Calculated properties

| Formula | System | Method | Remark | Stable charge across the gap of 4H-SiC [e] |
|---|---|---|---|---|
| an O vacancy near the interface of SiO2 on the polar faces of 4H-SiC (model 3) | 4.4 Å into the amorphous SiO2 from interface 2, the C face, (000-1), of 4H-SiC against SiO2, at a site bonded to 2 Si | r²SCAN | one site in one model; shallow levels aren't counted | 0.00 |